rhombohedral Cu3Fr3Sb2 [No. 166] by r2SCAN+rVV10 => energy separation ΔE to the next valence band 0.06 eV
monoclinic Cd2BiK3O6 [No. 12] by r2SCAN => volume per atom 15.2 A^3/atom